We ran DD-PBE0 on HSE06 geometries on Pt substituting for Ga in GaN (charge 0, spin 3/2, about C3v symmetry, nucleus: Ga with 4 N at 1.95 to 1.96 Å, 5.17 Å from the atom with the most spin) and found that its ⁶⁹Ga quadrupolar coupling constant C_Q is 3.23 MHz and its net unpaired spin inside the atomic Voronoi polyhedron is 0.001 electrons.